Computed values

r²SCAN+rVV10 predicts that the band of the rock of CH3 bonded to Si (mixed with the bend of OH bonded to two Al; 4 modes per cell) at the reacting site before the step O-H* + O-SiMe2(NMe2)* → (O)2SiMe2* + HNMe2 (earlier: SiMe2(NMe2)2 binds at O-H and loses NMe2 as HNMe2) on hydroxylated α-Al2O3(0001), with 15.3 bridging OH per nm² (1.4 nm² cell) (remark: such values missed their lab check in r2SCAN+rVV10) has a ν̃_harm of the band's lowest-wavenumber component of 743 cm-1 and a highest harmonic frequency in the band of 833 cm-1.